Task: estimate the hybrid DFT (HSE06) result for ScHfMo<sub>4</sub> (F-43m).
Answer: density of states within about 0.2 eV of the Fermi level 0.591 states/eV per atom, shear modulus (Hill average) 68.60 GPa, Young's modulus (Hill average) 184.1 GPa, elastic constant C11 267.0 GPa, elastic constant C12 157.0 GPa and elastic constant C44 79.54 GPa